Q: What does HSE give for C12H14N4O3 (P-1)?
A: The calculated smallest direct gap is 4.88 eV and the calculated band gap including spin-orbit coupling is 4.85 eV.